First-principles data

BaO12Sr3Ti4 [I4mm, #107], oxygen vacancy (VO), site 8c at 0.25 0.25 0.51, in the growth that favours it most by r2SCAN with HSE06 band edges (remark: further charges may be stable; By its imaginary polar vibration the perfect crystal would distort at 0 K, and these numbers are for the undistorted form) => formation energy at the VBM for charge state +2 -6.21 eV
HP2-S2Si, boron substitutional on silicon (BSi), site 4e at 0.06 0.14 0.34 by DD-RSH-CAM => charge-state transition level (-/0) referenced to the VBM 1.50 eV, charge-state transition level (-/0) under the CBM 3.19 eV
Mg5Se4S [Immm], interstitial S by DD-RSH-CAM => charge-state transition level (0/+) referenced to the VBM 0.24 eV, charge-state transition level (0/+) under the CBM 2.91 eV
Hf2N2Se [P6_3/mmc, #194], fluorine substitutional on selenium (FSe) by DD-RSH-CAM => charge-state transition level (0/+) referenced to the VBM 1.54 eV, charge-state transition level (0/+) under the CBM 0.01 eV
c-Si, defect pair of substitutional gold and substitutional carbon (AuSi–CSi) by HSE06 => pairing energy for (Au_Si–C_Si)^+ from Au_Si^+ + C_Si^0 (isolated defects minus complex) 0.51 eV, pairing energy for (Au_Si–C_Si)^0 from Au_Si^0 + C_Si^0 (isolated defects minus complex) 0.44 eV, pairing energy for (Au_Si–C_Si)^- from Au_Si^- + C_Si^0 (isolated defects minus complex) 0.52 eV
Co2Pt (100) [C2/m, #12], top layer a half layer of Co, then CoPt by r2SCAN => displacement of surface cobalt atoms away from the middle of the slab -0.24 Å
AlBCu2Se4 (110) [I-4, #82], top layer Se, then CuAl, from the bulk band edges by r2SCAN => ionization energy 5.22 eV
SrAl2O4 [P21], F on O's site, site 2a at 0.1 0.51 0.73, in the growth that favours it most by r2SCAN with HSE06 band edges => formation energy at the VBM for charge state +1 -2.93 eV, formation energy at the VBM for charge state -1 7.66 eV
Hf3N2O3 [Cmcm, #63], oxygen vacancy (VO), site 8f at 0 0.04 0.12 by r2SCAN with HSE06 band edges (remark: further charges may be stable) => free-to-bound emission linewidth at 300 K (electron capture in charge state +2) 0.59 eV
AsCu3F12 (100) [Im-3m, #229], top layer a half layer of F, then F by r2SCAN => displacement of surface fluorine atoms away from the middle of the slab -0.11 Å
spinel S4Sc2Zn, zinc antisite on the scandium site (ZnSc), in the growth that favours it most by r2SCAN with HSE06 band edges => formation energy ΔE_f with the Fermi level at the center of the bandgap 1.39 eV
YF3 [Pnma], Zn migration by the interstitial mechanism, orthorhombic, charge 0 by r2SCAN => migration energy along [0 1 0] 0.47 eV, upper-bound migration barrier for 3D percolation 0.94 eV